regular Ge-Ge bond with added N near the interface of GeO₂ on Ge(001), 1.1 Å into the Ge from interface 1 / HSE06 hybrid DFT (remark: one site in one model; a metastable level; a nearby site is lower; a lower state of another sort isn't counted; this method missed its lab check) / E(0/-1) − EV, with EV of Ge 0.38 eV